Within rev-vdW-DF2, SiH2N(C(CH3)(NCH3))(CH3) adsorbed on a nickel/silicon-terminated NiSi(111) slab is found to have a nitrogen–silicon bond length in the adsorbate of 1.90 Å and a silicon–hydrogen bond length in the adsorbate of 1.50 Å. SiI2N(C(CH3)(NCH(CH3)2))(CH(CH3)2) adsorbed on Ni-terminated δ-Ni2Si(100) (axes b < a < c) was studied in rev-vdW-DF2, where its nitrogen–silicon bond length in the adsorbate equals 1.76 Å and its maximum Si-I bond length within the adsorbate equals 2.75 Å.